1. tetragonal ErTaO$_4$ (space group I$\bar{4}$m2), (100) face, 4.0 Å thick film: PBEsol net spin moment 0.50 Bohr magnetons per atom
2. β-MnO$_2$, (001) face, 5.7 Å thick film: PBEsol (remark: not the ground state) net spin moment 1.00 Bohr magnetons per atom